- β-Si3N4(0001) with 6.0 NH2 and 6.0 NH per nm², etch step (*N)2Si(OH)2 + HF(g) → (*N)SiF(OH)2 + *NH (HF breaking the Si-N back bond; once the site has reacted with 1 H2O; the site also has a dative bond to *NH2), 1.50 nm² cell: HSE06-D3(BJ)//r2SCAN+rVV10 (remark: not checked against measurements) adsorption energy before reaction (negative if bound) -0.80 eV
- Zn0.67Mg0.33O in the flat-layer P6_3/mmc-type hexagonal structure (planarity imposed), cation sites 4.17% occupied by Al and 2.08% vacant for charge neutrality, cell and ions relaxed to zero stress, single Zn29Mg16Al2O48 SQS cell: PBEsol (remark: not checked against measurements) energy relative to the wurtzite phase 38.1 meV per formula unit
- AlI3 on Al-terminated Al3Ti(110) with 10.0 Cl atoms per nm² preadsorbed, A = 1.4 nm²: rev-vdW-DF2 (remark: the surface itself rearranges; the layer has a lower arrangement that the search missed; may include a further rebuilding of the surface) Al-I bond length within the adsorbate 2.52 Å
- 3C-SiC (F-43m) with Zn on 3.12% of the Si sites (1.5×10²¹ cm⁻³), periodic array of neutral dopants, at the undoped r2SCAN lattice, no spin-orbit coupling: TASK on r2SCAN geometries (remark: not checked against measurements; its carriers are neither clearly free nor bound) magnetic moment per dopant 2 μB, magnetic moment on Zn 0.18 μB, magnetic moment on Zn's neighbors 0.68 μB
- amorphous phase of Ru54Al36O10, structure obtained by quenching the liquid: PBEsol (remark: its elements have begun to separate, so it may depend on the cell's size; a learned potential made the glass) typical distance from O to the nearest O 2.56 Å, typical distance from O to the nearest Al 1.81 Å, typical distance from O to the nearest Ru 3.30 Å, typical distance from Al to the nearest Al 2.74 Å, typical distance from Al to the nearest Ru 2.49 Å, typical distance from Ru to the nearest Ru 2.52 Å
- H interstitial in amorphous In-Ga-Zn-O (In:Ga:Zn = 2:1:1), model 7 (171 atoms/cell): DD-PBE0 + transition-state theory with r2SCAN prefactors (remark: a learned potential made the glass; the activation energy is too high, to judge by measurements) log10 of the diffusivity's Arrhenius prefactor in cm²/s (charge +1, 100 to 400 °C) -1.1
- luzonite Ga3AlAs4 in P-43m, interstitial Pt, an ordered alloy, in the growth that favours it most, with chemical potentials relative to the elements of -1.24 eV for Pt: r2SCAN with HSE06 band edges (remark: a lower state may be missing; not checked against measurements) formation energy with Fermi level at valence band top (charge +2) 2.79 eV, formation energy with Fermi level at valence band top (charge +1) 2.68 eV, formation energy with Fermi level at valence band top (charge 0) 2.93 eV, formation energy with Fermi level at valence band top (charge -1) 4.98 eV, formation energy with Fermi level at valence band top (charge -2) 6.91 eV, formation energy with Fermi level in mid gap 2.93 eV
- amorphous In-Ga-O with In:Ga = 1:1, In atom (with a share of the trapped electrons; neighbours O at 2.06, 2.15 and 2.15 Å; nearest metal Ga at 2.57 Å; 1.32 Å from the defect) at an O vacancy (charge 0; the missing O was bonded to 1 In and 2 Ga; nearest metals In at 1.3 Å, Ga at 1.6 Å, In at 3.5 Å, Ga at 3.5 Å and Ga at 3.5 Å): HSE06 on r2SCAN geometries (remark: such values missed their lab check, which had only other elements; a learned potential made the glass; includes a lasting rearrangement of the glass) quadrupole coupling C_Q of ¹¹⁵In -339 MHz, field-gradient asymmetry η 0.77
- fluorinated (001)-oriented m-HfO2 slab with 7.6 bridge-bonded F atoms per nm², surface Hf atom (bonded to 4 O and 2 F, and to Cl of the adsorbate; 1.1 Å below the adsorbate-free surface's top heavy atom) beside intact adsorbed TiCl4, adsorbate coverage of 0.95 per nm²: r2SCAN ΔSCF on r2SCAN+rVV10 geometries (remark: its lab check passed, but had no case like this; one of several forms of this termination; the surface is metastable, as it has a lower form; its calibration, in a metal, may not carry over; less sure for a transition metal in a compound) core-level Hf 4f7/2 binding energy (from the vacuum level of the adsorbate-free surface, calibrated to one measured line) 23.06 eV
- WC in P-6m2, Ar trapped at a vacancy of C, Ar with 6 W and 8 C neighbors: r2SCAN (remark: not checked against measurements; the small cell strains the interstitial, raising its energy) binding energy of interstitial Ar to the vacancy (positive if they attract, without zero-point energy) 7.90 eV, binding energy of interstitial Ar to the vacancy (positive if they attract, with zero-point energy) 7.89 eV
- cyclo-CCCHCHCHCH adsorption structure on Rh(100): optB88-vdW//rev-vdW-DF2 (remark: the same calculation in rev-vdW-DF2 missed its lab check) formation energy (against CH4(g) and H2(g)) 5.37 eV
- the reaction HCOOH* → COOH* + H* on Mo(321) precovered with 6.3 Br per nm², 1.11 nm² cell: rev-vdW-DF2 (remark: this method missed its lab check on clean surfaces' barriers) activation barrier from the adsorbed reactant 0.37 eV, reverse activation barrier from the separately adsorbed products 0.97 eV, energy of the transition state less that on the clean surface, both relative to the gas 0.92 eV
- a-SiO_x with x = 1.5 (simulation cell: Si44O66), reaction Si-Si + H2 → Si-H + H-Si of one molecule with one Si-Si bond, at one 2.41 Å bond picked as typical, with the attacked Si bonded to 4 Si, and the leaving Si to 2 O and 2 Si at angles of 102°, 110° and 118° to the bond: PBE0-D3(BJ) on r2SCAN+rVV10 geometries (remark: barely checked against measurements; the glass is a bond-switching model; other bonds change too; probably about 0.2 eV too low, to judge by coupled cluster on molecules) transition-state energy (relative to the free gas and the empty glass) 2.20 eV, activation barrier (from the molecule's lowest state beside the bond) 2.37 eV
- ordered Ga0.75Al0.25P in P-43m, Rh replacing Al, ordered alloy: HSE06 (remark: less sure for a partly filled d or f shell; a charge may not be stable) transition level above valence band (-1/-2) 2.03 eV, transition level below conduction band (-1/-2) 0.26 eV
- α-AlF3(01-12) at its fivefold-coordinated site, reaction Al(CF3COO)2* + F* → Al vacancy + AlF(CF3COO)2(g) at a top Al atom (originally bonded to 5 F), cell area 1.92 nm²: HSE06-D3(BJ)//r2SCAN+rVV10 (remark: not checked against measurements; a state may be metastable) desorption energy of the etch product 5.64 eV
- body-centered cubic Nb, substitutional Be dopant: RPBE (remark: the same calculation in PBEsol missed its lab check) isotropic principal value of the elastic dipole (positive if it expands the crystal) -7.6 eV